Simulation summary

Q: What does r²SCAN+rVV10 give for the reaction O-[C3H9Si]* + MoOCl4 → O-MoOCl3* + [C3H9Si]Cl at a full inhibitor layer of (dimethylamino)trimethylsilane (bound by SiMe3(NMe2) + H* → SiC3H9* + C2H7N; 2.8 per nm²), less one molecule per cell, on a-SiO2 (4.1 OH/nm²) (1.45 nm² cell) (remark: not checked against measurements; from a constrained structure, not a true saddle; one patch of a glass that a learned potential made; the slab has a lower form)?
A: The apparent activation energy relative to the separated reactants is 1.39 eV and the activation barrier relative to the adsorbed state is 2.02 eV.

Task: estimate the r²SCAN+rVV10 result for the reaction RuCpEt(CO)2 → Ru(C5H5)Et(CO)* + CO (RuCpEt(CO)2 = dicarbonyl(cyclopentadienyl)(ethyl)ruthenium) at a full inhibitor layer of acetylacetone (enol) (bound by Hacac + NH2* → C5H7O2* + NH3; 3.4 per nm²) on amorphous Si3N4 with 4.3 NH2 and 4.3 NH per nm² (1.16 nm² cell) (remark: not checked against measurements; a structure isn't fully relaxed; from a constrained structure, not a true saddle; its edge-sharing tetrahedra may be unusually reactive; one patch of a glass that a learned potential made; the slab has a lower form).
Answer: apparent activation energy relative to the separated reactants 6.90 eV, activation barrier relative to the adsorbed state 7.57 eV and change in transition-state energy on inhibition, inhibited minus uninhibited, most favourable site on each surface 5.50 eV

Task: estimate the rev-vdW-DF2//r²SCAN+rVV10 result for the reaction Hf(MeCp)2Me(OMe) → C14H19HfO* + H* (by C-H scission; Hf(MeCp)2Me(OMe) = methoxo(methyl)bis(methylcyclopentadienyl)hafnium) at a full inhibitor layer of acetic acid (bound by AcOH → C2H3O2* + ½ H2; 7.4 per nm²) on bare W(110) (1.48 nm² cell) (remark: not checked against measurements; from a constrained structure, not a true saddle; the inhibitors move aside, over an unknown barrier).
Answer: apparent activation energy relative to the separated reactants 4.49 eV and change in transition-state energy on inhibition, inhibited minus uninhibited, most favourable site on each surface 6.88 eV

Task: estimate the optB88-vdW//r²SCAN+rVV10 result for the reaction [C3H7O]* + Hf(NMe2)4 → NMe2* + [C3H7O]Hf(NMe2)3 (Hf(NMe2)4 = tetrakis(dimethylamido)hafnium) at a full inhibitor layer of isopropanol (bound by iPrOH → C3H7O* + ½ H2; 3.8 per nm²), less one molecule per cell, on bare (0001) face of ruthenium (1.57 nm² cell) (remark: not checked against measurements; from a constrained structure, not a true saddle; the top may be a constrained point on the way into the layer).
Answer: apparent activation energy relative to the separated reactants -0.18 eV

Task: estimate the HSE06-D3(BJ)//r²SCAN+rVV10 result for the reaction O-H* + Ru(EtCp)2 → O-Ru(EtCp)* + EtCpH (Ru(EtCp)2 = bis(ethylcyclopentadienyl)ruthenium) at a full inhibitor layer of aniline (bound by aniline + OH* → C6H6N* + H2O; 4.5 per nm²), less one molecule per cell, on amorphous Al2O3 with 7.2 OH per nm² (1.11 nm² cell) (remark: not checked against measurements; a surface atom is drawn up, over an unknown barrier; from a constrained structure, not a true saddle; one patch of a glass that a learned potential made; the slab has a lower form).
Answer: apparent activation energy relative to the separated reactants 4.27 eV and change in transition-state energy on inhibition, inhibited minus uninhibited, most favourable site on each surface 3.31 eV